First-principles data

Ru(0001) with a (2×2) overlayer of 0.25 ML O in hcp hollow sites, reaction MoO2Cl2 → MoO2Cl* + Cl* at a full inhibitor layer of butanethiol (bound by BuSH → C4H9S* + ½ H2; 5.7 per nm²), A = 1.76 nm² per cell by rev-vdW-DF2//r²SCAN+rVV10 (remark: not checked against measurements; from a constrained structure, not a true saddle; the inhibitors move aside, over an unknown barrier; the top may be a constrained point on the way into the layer) => transition-state energy referenced to the reactants at infinite separation 1.42 eV
bare Mo(110) slab, MoCl5 adsorbed on a full inhibitor layer of hexanethiol (bound by HexSH → C6H13S* + ½ H2; 5.9 per nm²), surface cell area 1.54 nm², p = 10 Pa by transition-state theory on rev-vdW-DF2//r²SCAN+rVV10 (remark: not checked against measurements; each molecule is taken to wait as the bound ion; the adsorbed precursor is ionized, so this holds only at about one per cell; with estimated vibrations) => log10 of the equilibrium fractional coverage of the molecular (non-dissociated) precursor state at 400 °C, ignoring its reactions -5.3
bare W(110) slab, reaction C5H7N2* + H2O → IMe + OH* at a full inhibitor layer of 1,3-dimethylimidazol-2-ylidene (bound by IMe → C5H7N2* + ½ H2; 3.4 per nm²), A = 1.48 nm² per cell by r²SCAN+rVV10 (remark: this method missed its lab check on layers' densities and losses; other bonds change too) => barrier height measured from the adsorbed state 0.61 eV, transition-state energy referenced to the reactants at infinite separation 0.20 eV, reaction energy from the separated reactants to the adsorbed products -0.61 eV, reaction energy from the separated reactants to the separated products 1.13 eV, desorption energy E_des of the gas-phase product 1.74 eV
OH-terminated amorphous SiO2 (4.1 OH nm⁻²), MoO2Cl2 adsorbed on a full inhibitor layer of phenol (bound by phenol + OH* → C6H5O* + H2O; 4.1 per nm²), less one molecule per cell,, surface cell area 1.45 nm², p = 10 Pa by transition-state theory on ωB97M-V//r²SCAN+rVV10 (remark: not checked against measurements; one patch of a glass that a learned potential made; the slab has a lower form; with estimated vibrations) => log10 of the equilibrium fractional coverage of the molecular (non-dissociated) precursor state at 400 °C, ignoring its reactions -8.9